Computed values

r2SCAN on r2SCAN+rVV10 geometries predicts that a C atom (in C2H5; bonded to 3 H and C) of reacted GaEt3 (split into C4H10Ga (on O) and C2H5 (on Ga)) on clean β-Ga$_2$O$_3$(010) surface (0.73 nm⁻² coverage) (remark: the surface is metastable, as it has a lower form; other products may be lower) has a ground-state Bader charge of C of 0.00 e, a final-state partial charge on C from Bader analysis, including the charge of the core hole of -1.08 e and a number of electrons gained by the adsorbate on core-hole formation from Bader analysis, which overestimates the charge transfer of 0.23.
harmonic transition-state theory on rev-vdW-DF2 predicts that the reaction Ru(dmbd)(CO)3* → Ru(CH3C(CH2)C(CH2)CH2)(CO)3* + H* on Ru(10-15) precovered with 5.9 NH per nm² (1.69 nm² cell, dmbd: 2,3-dimethylbutadiene) (remark: this method missed its lab check on clean surfaces' barriers; the layer rearranges into a higher form than its reference, and a lower one may exist; an adsorbed state may be short-lived; the barrier may be far too high, as the path may not begin at the reactant's lowest pose; the search may have missed a lower arrangement of the layer; may be too fast, as any rise to the separated fragments isn't counted; further bonds break past the saddle) has a log10 of the forward rate constant in s⁻¹ at 200 °C of 10.2, a log10 of the forward rate constant in s⁻¹ at 300 °C of 10.6 and a log10 of the forward rate constant in s⁻¹ at 400 °C of 10.9.
HSE06 hybrid DFT predicts that Nb at the Sc position (Nb$_{Sc}$) in cubic scandia (No. 206) (substitutional site 8a, coordination number 6 with O ligands, mean bond length at the site 2.12 Å) has a PL FWHM (300 K, hole capture, initial charge +1) of 0.72 eV.
r2SCAN+rVV10//rev-vdW-DF2 predicts that the reaction Ti(N(CH3)2)2Cl* → Ti(N(CH3)2)Cl* + N(CH3)2* on N/Ti-terminated TiN(100) (remark: this method puts whole depositions too far uphill) has a reaction energy relative to isolated adsorbed species, without coadsorbate interactions of 0.83 eV.
HISS gives N on O's site next to Ta on Hf's site in monoclinic HfO2 (P21/c) (on the O site with 4 Hf neighbours at a mean 2.20 Å, net spin 0 μB at charge 0 and 1 μB at charge -1) (remark: such barriers missed their lab check, and real ones can be far lower) a nonradiative electron capture barrier in the Marcus approximation, charge state 0 before capture of 0.00 eV.
HSE06 hybrid DFT predicts that Li on Ga's site next to Zn on Ga's site in wurtzite GaN (P63mc) (charge -1, spin 1, about Cs symmetry, nucleus: Li with 4 N at 1.94 to 2.28 Å, part of the defect, 2.28 Å from the atom with the most spin) has a contact hyperfine coupling to the lithium-7 nucleus of -1.32 MHz, an anisotropic ⁷Li hyperfine constant b (A∥ = a + 2b) of -1.70 MHz, a quadrupole coupling constant χ(⁷Li) of 0.35 MHz, a quadrupole asymmetry parameter of 0.59, a Voronoi atomic spin population ρ of 0.067 electrons and a local p-channel spin population (PAW-sphere projection) of 0.007 electrons.
PBEsol on HSE06 geometries gives the Ga-Mg pair (Ga$_{Si}$–Mg$_{Si}$) in 4H-silicon carbide (4H polytype, charge -1, spin 1, on the hexagonal site of Si and the quasi-cubic site of Si, about C1 symmetry, nucleus: Mg with 4 C at 2.06 to 2.16 Å, part of the defect, 2.11 Å from the atom with the most spin) (remark: the ground state is unsure) a ²⁵Mg nuclear quadrupole coupling constant of -9.75 MHz and a Voronoi atomic spin population ρ of 0.089 electrons.
LAK on r2SCAN geometries gives an In atom (bonded to 5 O; 2.66 Å from the defect) at an O vacancy with one H 4.4 Å away (charge +1; as H on metal; the missing O was bonded to 1 In and 2 Ga; the metals nearest to the vacant site are Ga at 2.1 Å, Ga at 2.5 Å, In at 2.7 Å, In at 3.1 Å and Ga at 3.2 Å) in a-In-Ga-O (cation ratio In:Ga = 2:1) (remark: such values missed their lab check, which had only other elements; a learned potential made the glass) a ¹¹⁵In quadrupolar coupling constant C_Q of 187 MHz.
r2SCAN meta-GGA gives an O atom (bonded to 3 In and 1 Ga; 3.89 Å from the defect) at an O vacancy holding one H (charge -1; as H on metal; the missing O was bonded to 1 In, 1 Ga and 1 Zn; nearest metals In at 1.9 Å, Ga at 2.0 Å, Zn at 2.4 Å, In at 2.5 Å and Ga at 3.0 Å) in amorphous In-Ga-Zn oxide (In:Ga:Zn = 3:2:1) (remark: not checked against measurements; a learned potential made the glass; it may ionize in a larger cell; metals trap two of the electrons, and in HSE06 such forms are almost never as stable as charge +1; includes a lasting rearrangement of the glass; without the cell's charged background, about 0.2 eV higher per unit of positive charge; with the core hole its sign may differ) an initial-state contribution to the O 1s binding energy shift from the average over O atoms in the defect-free film of -0.02 eV and an O 1s binding energy shift in the initial-state approximation, relative to the same atom without the defect of -0.26 eV.
rev-vdW-DF2 gives a 4-atom Nb cluster on hydroxylated α-Al2O3(0001), with 15.3 bridging OH per nm² (lowest form found, unreacted with the surface) (remark: the same calculation in r2SCAN+rVV10 missed its lab check; rests on an intact structure that is metastable against reacting with the surface; the program warned about an electronic state) a per-atom atomization energy of the supported cluster, to free atoms and the bare surface of 4.38 eV.
RPBE on rescaled r2SCAN geometries gives an isolated [111] nanowire with a diameter of 0.56 nm, made of osmium monosilicide (No. 221) (10-atom Os$_5$Si$_5$ repeat unit, axial transport at 300 K) (remark: not checked against measurements; partly reconstructed from the ideal cut; its moments gain little, and may vanish with more k-points) a ballistic Landauer conductance of 2.08 G₀, a ballistic conductance per unit area of 0.634 ×10¹⁵ S/m², an area-normalized ballistic conductance relative to bulk of 1.28, a ratio of electrical conductivity to that of the bulk for a common constant relaxation time of 0.343 and a G↑/(G↑ + G↓) in the ballistic limit (↑ = majority spin) of 42 %.
ωB97M-V/SMD//B3LYP-D4 predicts that the aqueous cleavage of the Ge-Si bond of GeH2(OH)-SiH3 (a cluster model of SiGe) by HF with H3O⁺ (3 further explicit waters, etchant at 1 mol/L, its parts already together, direct path with no adduct) (remark: this method missed its lab check; the change with temperature is unreliable; ωB97M-V's barriers for Ge and SiGe are far above those from measured etch rates) has a Δ‡G at 80 °C (greatest increase from the reactants or any preceding local minimum) of 180.2 kJ mol⁻¹ and a log10 k (Eyring, per bond, k in s⁻¹, 80 °C, 1 M preassociated etchant) of -13.8.
r2SCAN+rVV10 gives Ba-doped Sr$_5$Ti$_4$O$_{13}$ (Ruddlesden-Popper phase, 2 Sr replaced per 2 formula units) (lowest arrangement found, stress-free, space group Cm, the ideal Ruddlesden-Popper cell's axes a ≤ b) (remark: this method missed its lab check; functionals disagree on whether it's polar; the cell is polar, so this may be a frozen ferroelectric's response) an ω$_{soft}$ (E ∥ a) of 52 cm⁻¹, an ω$_{soft}$ (E ∥ b) of 52 cm⁻¹, a c-axis soft-mode frequency of 176 cm⁻¹, a fraction of the a-axis ionic permittivity due to the soft mode of 0.29, a relative weight of the soft mode in the phonon part of the permittivity (E ∥ b) of 0.29 and a relative contribution of the soft mode to the lattice dielectric constant along c of 0.18.
r2SCAN+rVV10 predicts that the band of the scissor of SH2 bonded to Zn (2 modes per cell) at the reacting site after the step S-H* + HfCl4 → S-HfCl3* + HCl on zinc-blende ZnS(110) slab bearing two intact H$_2$S, one SH and one H for every three surface Zn atoms (1.2 nm² per periodic cell) (remark: not checked against measurements; the product may have lower forms) has an integrated IR absorption intensity per cell, polarised along the surface normal of 0.3 km/mol.
DFT (PBEsol) predicts that polar orthorhombic (Pca21) Hf0.5Zr0.5O2 with La on 12.5% of the cation sites and compensating vacancies on 3.12% of the O sites (clamped to the polar phase's (111) plane at 0% biaxial strain, in its own lowest orientation, one quasi-random Hf14Zr14La4O62 cell) (remark: not checked against measurements) has a ΔE relative to the polar Pca2_1 film of 0.0 meV per formula unit.
HSE06 hybrid DFT predicts that the Mg-vacancy pair (Mg$_{Ga}$–V$_{As}$) in zinc-blende gallium(III) arsenide (charge +1, spin 1/2, about C3v symmetry, nucleus: As with 4 Ga at 2.43 to 2.49 Å, 2.43 Å from the atom with the most spin, mean of 3 alike) (remark: this charge is never the stable one; not fully relaxed; the isotropic part lacks core polarization; in a test radical the isotropic part was over 25% off the all-electron value) has an A$_{iso}$(⁷⁵As) of -0.29 MHz and an axial hyperfine interaction parameter b for ⁷⁵As (where A∥ = a + 2b) of 5.49 MHz.
r2SCAN+rVV10 gives the band of the Si-O stretch of OH bonded to Ga and Si (mixed with the Si-O stretch of OH bonded to Hf and Si; one mode per cell) at the reacting site after the step Ga-O-H* + HfCl4 → Ga-O-HfCl3* + HCl (earlier: GaMe3 binds at O-H and loses Me as CH4, then H2O replaces the grafted group's Me with OH, releasing CH4 (twice)) on hydroxylated α-cristobalite SiO$_2$(101) (single silanols, 4.9 OH/nm²) (1.6 nm² per periodic cell) (remark: the product may have lower forms) an average length of the stretching bonds of 1.676 Å, a Cartesian harmonic force constant k coupling the two atoms along their bond of 19.2 eV/Å² and a participation of the named motion in the band of 65 %.
DFT-LDA predicts that a bilayer of GaSe-type Ga2SSe (S-Ga-Ga-Se from the bottom) on GaSe in AbbA CaaC stacking (anion positions in capital letters, lowest plane first, strained to remove the lattice mismatch) (remark: not checked against measurements) has a VBM relative to the vacuum level above of -5.559 eV and an E$_{CBM}$ − E$_{vac}$ (top side) of -3.976 eV.
HSE06 on r2SCAN+rVV10 geometries gives La in place of Hf at the 180° domain wall on (010) in polar orthorhombic (Pca21) HfO2 (with the tetragonal pattern reversed and the polar layers in register, which is locally Pbca, at +1% biaxial strain across the polar axis, charge -1, defect at (0, 0, 0) of the non-polar parent's cell, one defect per 53 Å² of wall) (remark: not checked against measurements; uncorrected for its images' field, which can attract the wall) an energy of attraction between the defect and the domain wall (negative if they repel) of 0.090 eV and an absolute energy difference between the two domains of 0.000 eV.
r2SCAN meta-GGA predicts that vanadium at the Ti position in titanium diboride (No. 191) has a Bader charge on V of 1.31 e, a μ(V) of 0 μ_B, a relaxation volume of -2.2 Å3, a d$_{min}$(V-B) of 2.36 Å and a d$_{min}$(V-Ti) of 3.02 Å.
one-shot HSE06 on r2SCAN+rVV10 orbitals and geometries predicts that a freestanding ZrO$_2$ membrane with (011) faces and 8 cation layers, derived from the polar oIII polymorph (Pca2_1) (top and bottom surfaces each with 1 adsorbed H$_2$O per 38 Å² cell, polar direction c) (remark: not checked against measurements; the bare film is only metastable; it may have no barrier to the lower form; sensitive to the arrangement of H; only metastable) has an ionisation potential shift relative to the clean slab (measured from the bulk valence band maximum, averaged over the two faces) of 0.70 eV.
G0W0@ωB97X-D3(BJ)//ωB97X-D3(BJ) predicts that gaseous Si2H5(NiPr2) (name: (diisopropylamino)disilane) (remark: not checked against measurements) has an electron binding energy of occupied level 21, numbered downward from the highest with degenerate levels taken together of 22.4 eV, an electron binding energy of occupied level 22, numbered downward from the highest with degenerate levels taken together of 23.4 eV, an electron binding energy of occupied level 23, numbered downward from the highest with degenerate levels taken together of 25.0 eV and an electron binding energy of occupied level 24, numbered downward from the highest with degenerate levels taken together of 27.8 eV.
LAK with a full core hole on r2SCAN geometries predicts that an O atom (of a hydroxyl; neighbours Zn at 1.97 Å (which has 5 O), Zn at 2.05 Å (5 O), Zn at 2.09 Å (5 O); H at 0.969 Å; 0.97 Å from the defect) at interstitial H (charge +1; as a hydroxyl; nearest metals Zn at 2.4 Å, Zn at 2.5 Å, Zn at 2.5 Å, Zn at 2.6 Å and Zn at 2.6 Å) in a-In-Zn-O (cation ratio In:Zn = 1:5) (remark: such values missed their lab check; a learned potential made the glass; includes a lasting rearrangement of the glass) has a chemical shift of the O K absorption edge onset vs. the same atom with the defect absent of 1.23 eV and a shift of the intensity-weighted mean energy of the O K-edge absorption vs. the same atom with the defect absent of 1.27 eV.
HSE06 hybrid DFT gives Ni at the Hf position (Ni$_{Hf}$) in zircon-type hafnium orthosilicate (charge -2, spin 1, about C2v symmetry, nucleus: O with 1 Si at 1.61 Å, 1 Hf at 2.06 Å and 1 Ni at 2.13 Å, 2.13 Å from the atom with the most spin, mean of 2 alike) a local p-channel spin population (PAW-sphere projection) of 0.032 electrons.